Simulation summary

When V_O near the SiO2/Si0.5Ge0.5(001) interface, Si0.5Ge0.5 strained to Si (0.9 Å into the Si0.5Ge0.5 from interface 1, total charge 0, reaction: Si-Si + H2O → Si-OH + H-Si) is calculated with DFT-r2SCAN (remark: one path at one site in one model; the bonds that change differ from those named; the reactants have a lower arrangement; not checked against measurements), the E_a,fwd is 0.32 eV and the reaction energy is -1.20 eV.

We ran DFT-HSE06 on V_O near the GeO2/Ge(001) interface (0.6 Å into the amorphous GeO2 from interface 1, total charge 0, reaction: among the atoms of Ge-Ge + NH3, a step that breaks N-H and forms Ge-H) (remark: one path at one site in one model; a more direct path may be much lower; an end point may not be fully relaxed; the path dips below its start; not checked against measurements) and found that its E_a,fwd is 0.38 eV.